DFT results

Calculations on Ti2TaSn (No. 131) (-2% biaxial strain in the (001) plane) with r2SCAN yield a volume of 17.6 Å3/atom.